According to DFT-r2SCAN, RhPt3Sb4 [P2/m, #10] has a ħω_p (intraband, unscreened) of 5.80 eV, a lowest principal unscreened plasma frequency of 5.50 eV, a localised surface plasmon Q factor (−ε1/ε2) for 633 nm light of 0.71, a fraction of incident sunlight absorbed by an opaque specimen of 32 %, a daylight transmittance of a 10 nm film of 28 % and a mean interband ε″ (800–2500 nm) of 39.
At the DFT-r2SCAN level, Pb3(SeO3)2I2 [C2/c, #15] shows a DOS effective mass md* of the conduction band of 0.55 m_e, an effective conduction band density of states (300 K) of 1e+19 per cm³, a splitting between the lowest and second-lowest conduction bands of 0.21 eV, a hole effective mass of 2.0 m_e, a hole density-of-states effective mass of 4.6 m_e and a Nv at 300 K of 2.5e+20 per cm³.